DFT results

At the r2SCAN level, the (10-11) surface of Zr3TiZn8 [R3m] (ending in Zr over 3 Zn and Ti) shows a work function of 3.89 eV.
According to r2SCAN, tetragonal Cr2B(110) (terminated by 2 Cr, with Cr beneath) has a work function of 4.84 eV. As measured, Cr2B (phase not stated) has a work function of 2.58 eV (298 K).
According to r2SCAN, Cr5S8(20-1) [C2/m, monoclinic] (Cr-terminated, with 3 S beneath) has a work function of 3.99 eV.
At the r2SCAN level, the (001) surface of FeZn13 [C2/m] (ending in Zn over 2 Zn) shows a work function of 4.20 eV.
At the r2SCAN level, Y2Rh3Ge(10-11) [R-3m, rhombohedral] (terminated by half a layer of Rh, with Y beneath) shows a work function of 3.14 eV.
At the r2SCAN level, Co5Ga(001) [C2/m, monoclinic] (Co2Ga-terminated, with 3 Co beneath) shows a work function of 4.73 eV.
According to r2SCAN, CaPt4Au(110) [F-43m, cubic] (terminated by half a layer of Pt, with CaPt2Au beneath) has a work function of 4.76 eV.
At the r2SCAN level, the (102) surface of MnCoGa2 [P4/mmm] (ending in Ga over MnCo) shows a work function of 4.65 eV.
At the r2SCAN level, half-Heusler ErPtBi(100) (ErBi-terminated, with Pt beneath) shows a work function of 3.25 eV.
According to r2SCAN, Nb6SbTe(111) [Pm-3, cubic] (Sb-terminated, with 3 Nb beneath) has a work function of 4.05 eV.
At the r2SCAN level, the (110) surface of HoAu2 [I4/mmm] (ending in HoAu2 over HoAu2) shows a work function of 3.86 eV.
According to r2SCAN, the (110) surface of Ti3VC2 [Imma] (ending in Ti over TiVC) has a work function of 3.99 eV.
At the r2SCAN level, CaBe2Ge2-type HoIr2Si2(001) (terminated by half a layer of Ho, with Si beneath) shows a work function of 2.61 eV.
At the r2SCAN level, Zr5Sn3P(0001) [P6_3/mcm, hexagonal] (terminated by Zr (out of Zr2P), with Zr3Sn3 beneath) shows a work function of 3.32 eV.
At the r2SCAN level, the (001) surface of Sc6Se2S [P21/c] (ending in half a plane of Se over Sc) shows a work function of 2.85 eV.
At the r2SCAN+rVV10 level, La8SnBi5(110) [I-4, tetragonal] (Bi-terminated, with La beneath) shows a work function of 3.60 eV.